Computed values

Task: estimate the r²SCAN result for In2TiF6 [P-3m1] (+1.6% uniaxial strain along [1-100]).
Answer: energy relative to the unstrained cell -0.160 meV/atom and uniaxial stress, positive in tension -0.180 GPa